Computed values

At the ωB97M-V//r2SCAN+rVV10 level, HCHO on α-cristobalite SiO2(101) with 2.4 trimethylsiloxy and 2.4 OH groups per nm² (non-dissociative adsorption, θ = 0.61 nm⁻²) (remark: not checked against measurements; distant slab atoms move, so it may depend on the cell's size; one of several forms of this termination; at best metastable, as a reacted form is lower in r2SCAN+rVV10) shows an adsorption energy E_ads (negative = exothermic) of -0.60 eV.